According to DFT (r2SCAN), Al replacing Ir at an asymmetric grain boundary of CsCl-type IrAl (Σ = 75, boundary planes (3 -4 0) and (2 -11 10), misorientation angle 52.2°) (1.49 antisites per square nanometer, most stable of the structures examined) (remark: not checked against measurements) has a segregation energy from a substitutional site in bulk IrAl (negative if bound) (mean per antisite atom) of -2.60 eV.